Computed values

r2SCAN+U run on Na4Mn2O5 [Fddd] finished: formation energy from the elements = -1.9 eV per atom
r2SCAN+rVV10 run on C17H12BrCl4NO2 [P21] finished: formation energy from the elements = -0.1 eV per atom
DFT-r2SCAN run on TiTaNb14 [Cmmm] finished: formation energy from the elements = 0.0 eV per atom
DFT-r2SCAN run on sodium zinc neptunium nitride Na4ZnNp3N8 [R-3m, #166] finished: formation energy from the elements = -0.8 eV per atom
r2SCAN+rVV10 run on C14H18Cl2N2O2Ti [Cc, #9] finished: formation energy from the elements = -0.4 eV per atom
r2SCAN+U run on La2FePdO6 [C2/m] finished: formation energy from the elements = -2.5 eV per atom
DFT-r2SCAN run on Ag3ReBr2F6 [C2/m] finished: formation energy from the elements = -1.5 eV per atom
DFT-r2SCAN run on Sc2Mo4Zn3C3 [C2/c] finished: formation energy from the elements = -0.4 eV per atom
r2SCAN+rVV10 run on strontium magnesium telluride SrMgTe2 [Pnma, #62] finished: formation energy from the elements = -1.4 eV per atom
DFT-r2SCAN run on intermetallic AcGa [Cmcm, #63] finished: formation energy from the elements = -0.6 eV per atom
DFT-r2SCAN run on Mg4In5Al [P4/m] finished: formation energy from the elements = -0.1 eV per atom
DFT-r2SCAN run on zirconium gold nitride Zr3AuN [Cmcm, #63] finished: formation energy from the elements = -1.2 eV per atom
r2SCAN+U run on Cu3Mn3O8 [P4332] finished: formation energy from the elements = -1.5 eV per atom
r2SCAN+rVV10 run on francium lanthanum mercury sulfide FrLaHgS3 [Cmcm, #63] finished: formation energy from the elements = -1.5 eV per atom
DFT-r2SCAN run on intermetallic VNi5Rh6 [Immm, #71] finished: formation energy from the elements = -0.1 eV per atom
r2SCAN+U run on bismuth copper oxide Bi5Cu2O12 [C2/m, #12] finished: formation energy from the elements = -1.0 eV per atom
DFT-r2SCAN run on intermetallic Ba9SrCa2 [P4/mmm, #123] finished: formation energy from the elements = 0.0 eV per atom
DFT-r2SCAN run on intermetallic NiPtZn2 [Pmmn, #59] finished: formation energy from the elements = -0.4 eV per atom
DFT-r2SCAN run on strontium protactinium vanadium sulfide Sr2PaVS6 [P21/c, #14] finished: formation energy from the elements = -1.9 eV per atom
r2SCAN+rVV10 run on Ba2LaZnSe5 [Cmc21] finished: formation energy from the elements = -1.8 eV per atom
r2SCAN+U run on Ba2EuNpO6 [P-1] finished: formation energy from the elements = -3.3 eV per atom
DFT-r2SCAN run on intermetallic MgPt3Zn2 [P4/mmm, #123] finished: formation energy from the elements = -0.7 eV per atom
DFT-r2SCAN run on barium actinium manganese sulfide BaAcMnS4 [Cmcm, #63] finished: formation energy from the elements = -1.9 eV per atom
DFT-r2SCAN run on barium copper phosphide BaCu6P2 [P4/mmm, #123] finished: formation energy from the elements = -0.4 eV per atom
r2SCAN+U run on holmium iron oxide Ho2Fe2O7 [Fd-3m, #227] finished: formation energy from the elements = -2.6 eV per atom
DFT-r2SCAN run on calcium gallium nitride Ca3Ga2N4 [C2/m, #12] finished: formation energy from the elements = -0.9 eV per atom
DFT-r2SCAN run on intermetallic La2Ag4ZnGa3 [P-4m2, #115] finished: formation energy from the elements = -0.4 eV per atom
r2SCAN+rVV10 run on C11H11N3O2 [Cc, #9] finished: formation energy from the elements = -0.2 eV per atom
DFT-r2SCAN run on intermetallic V5Fe [Cmmm, #65] finished: formation energy from the elements = -0.1 eV per atom
DFT-r2SCAN run on intermetallic MoMnRh14 [P4/mmm, #123] finished: formation energy from the elements = -0.1 eV per atom
DFT-r2SCAN run on La10Ge3Sb3 [P-62m, #189] finished: formation energy from the elements = -1.0 eV per atom
DFT-r2SCAN run on barium cadmium beryllium chloride BaCdBe2Cl8 [R-3, #148] finished: formation energy from the elements = -1.9 eV per atom